DFT results

cubic CdS in F-43m, phosphorus interstitial (P_i) by r²SCAN => Bader charge of the P atom (defect charge +3) 0.89 e, Bader charge of the P atom (defect charge +2) 0.63 e, Bader charge of the P atom (defect charge +1) 0.23 e, Bader charge of the P atom (defect charge 0) -0.05 e, Bader charge of the P atom (defect charge -1) -0.20 e
LaZn2 in Imma, r2SCAN cell and atomic positions, with b > c > a by LAK + Boltzmann transport with a constant mean free path (remark: the same calculation in r2SCAN missed its lab check) => apparent carrier density from the size of the mean Hall coefficient at 295 K 7.21 ×10²² cm⁻³, Hall mobility at 295 K per nm of mean free path 0.617 cm²/(V s)
the gas-phase dissociation Ru(allyl)Br(CO)3 → Ru(allyl)(CO)3 + Br by B2GP-PLYP-D3(BJ)//ωB97X-D3(BJ) (remark: not checked against measurements) => bond dissociation energy at 0 K 3.02 eV
α-cristobalite SiO2(101) with single silanols (one OH per surface Si) at 4.9 per nm², reaction O-Hf(NEtMe)3* + NH3 → O-Hf(NH2)(NEtMe)2* + HNEtMe (co-reactant's ligand exchange; following O-H* + Hf(NEtMe)4 → O-Hf(NEtMe)3* + HNEtMe; the grafted Hf is bonded to one O and one OH of the surface), 1.63 nm² surface cell by r²SCAN+rVV10 => zero-point correction to the adsorption energy before reaction 0.09 eV
ZrO2 (tetragonal, P42/nmc) with [Ge] = 12.5% of cation sites and the dopants filling consecutive cation planes normal to the FE-phase a axis one by one, Zr28Ge4O64 supercell, cell shape and volume relaxed to zero stress by r²SCAN (remark: not checked against measurements) => shortest edge of the pseudocubic cell 5.085 Å, middle edge of the pseudocubic cell 5.091 Å, longest edge of the pseudocubic cell 5.192 Å
Dy-doped polar orthorhombic Hf0.5Zr0.5O2 (Pca2₁) with Dy on 6.25% of cation sites and charge-compensating vacancies on 1.56% of O sites, stress-free, single Hf15Zr15Dy2O63 special quasirandom structure, lowest-barrier path found without constraints for polarization reversal in 32 formula units by r²SCAN (remark: not checked against measurements) => switching barrier 41.7 meV per formula unit
otherwise H-covered Si(110), reaction H2S(g) → SH* + H* (dissociative adsorption) at two bonded surface atoms (bare Si and bare Si), 1.25 nm² cell by rev-vdW-DF2//r²SCAN+rVV10 (remark: not checked against measurements) => adsorption energy before reaction (negative if bound) -0.80 eV, reaction energy (from the separated reactants to the product) -2.54 eV
bare InP(110), Cl atom (bonded to In of the surface) of reacted HCl (split into Cl (on In) and H (on P)), coverage 0.68 per nm² by r²SCAN ΔSCF on r²SCAN+rVV10 geometries (remark: its lab check passed, but had no case like this; other products may be lower) => core-level Cl 2p3/2 binding energy (from the vacuum level of the adsorbate-free surface, calibrated to one measured line) 202.39 eV
short-circuited Mo(110)/Hf0.5Zr0.5O2(001)/Mo(110) capacitor with a polar Pca2_1 film, 8 cation planes thick, ordered alloy, bcc Mo strained to fit the film, abrupt single-domain model, polarization counted from cubic fluorite, with 1 O removed for each outermost cation at its top interface, polarized toward the top interface by r²SCAN+rVV10 (remark: not checked against measurements) => out-of-plane polarization in the film's middle as a share of the bulk's 79 %
non-crystalline InGaZnO4 formed by cooling at 3 kelvin per picosecond, O atom (bonded to 2 In and 1 Zn; 3.35 Å from the defect) at an O vacancy (charge +2; the missing O was bonded to 1 In, 1 Ga and 2 Zn; nearest metals Zn at 2.2 Å, In at 2.5 Å, Ga at 2.7 Å, Zn at 3.0 Å and In at 3.5 Å) by LAK on r²SCAN geometries (remark: such values missed their lab check; a learned potential made the glass; includes a lasting rearrangement of the glass) => quadrupole coupling C_Q of ¹⁷O 6.04 MHz
6-atom molybdenum cluster on an unsupported MoS2 monolayer with one out of 16 upper-layer S atoms missing, most favorable adsorption geometry found, cluster unreacted with the surface by r²SCAN+rVV10 (remark: this method missed its lab check; each separated part has a vacancy of its own; the program warned about an electronic state) => binding energy per atom against isolated adatoms (positive if bound) 0.11 eV, energy to detach one atom as an isolated adatom 0.19 eV
amorphous oxide with a metal composition of In:Ga:Zn = 1:3:2, O atom (bonded to 1 Ga and 2 Zn; 3.80 Å from the defect) at an O vacancy (charge 0; the missing O was bonded to 2 In and 1 Ga; nearest metals In at 1.6 Å, Ga at 1.9 Å, In at 2.0 Å, Ga at 3.2 Å and Ga at 3.2 Å) by HSE06 on r²SCAN geometries (remark: such values missed their lab check; a learned potential made the glass) => quadrupole coupling C_Q of ¹⁷O 4.50 MHz
Al(C2H5)2Cl* dissociation to Al(C2H5)2* + Cl* on the CoAl(110) surface exposing both Al and Co by r²SCAN+rVV10//rev-vdW-DF2 (remark: this method puts whole depositions too far uphill; the slab's lower magnetic state isn't used) => reaction energy (each species adsorbed separately) -0.50 eV
monoclinic HfO2 in P21/c, substitutional manganese on the hafnium site (Mn_Hf), charge -1, spin 2, about C1 symmetry, nucleus: O with 2 Hf at 1.99 to 2.06 Å and 1 Mn at 2.15 Å, 2.15 Å from the atom with the most spin by HSE06 => principal ¹⁷O hyperfine value (smallest in size) -11.1 MHz, principal ¹⁷O hyperfine value (middle in size) -11.9 MHz, principal ¹⁷O hyperfine value (largest in size) -17.5 MHz, core-polarization part of the isotropic ¹⁷O hyperfine coupling 1.60 MHz
hydrogen at an interstitial site near the junction of orthorhombic-phase Hf0.5Zr0.5O2(100) and amorphous SiO2, 2.8 Å into the amorphous SiO2 from interface 2, bonded to 1 O at charge +1, bonded to 1 Si + 1 Zr at charge -1, Fermi level at the VBM of orthorhombic Hf0.5Zr0.5O2, against H2 molecules by r²SCAN (remark: one site in one model; its depth differs with its charge; not checked against measurements) => formation energy (charge +1) -1.98 eV, formation energy (charge -1) 3.79 eV
gaseous MoCpH(CO), name: carbonyl(cyclopentadienyl)hydridomolybdenum by ωB97X-D3(BJ) => Hirshfeld charge on the Mo atom 0.42 e, Hirshfeld charge on the cyclopentadienyl ligand -0.07 e, Hirshfeld charge on the lone H on the central Mo -0.12 e, Hirshfeld charge on the carbonyl ligand -0.23 e